Computed values

Compound & Space group & System & Method & Remark & Result \\
\hline
BaIrRhO6 & P312 & -0.5% uniaxial strain along [0001] & rev-vdW-DF2 & - & density of states within about 0.2 eV of the Fermi level 0.651 states/eV per atom \\
HfZrCSe & P63mc & - & PBEsol & without LO-TO splitting & highest zone-center phonon frequency 581 cm-1 \\